Computed values

## Ba3FeTa2O9 in P-3m1
r²SCAN+rVV10 results
remark: doubtful: the run may have ended in a false, metastable or unconverged electronic or spin state
density of states within about 0.4 eV of the Fermi level: 0.171 states/eV per atom
spin polarisation near the Fermi level: -99.91 %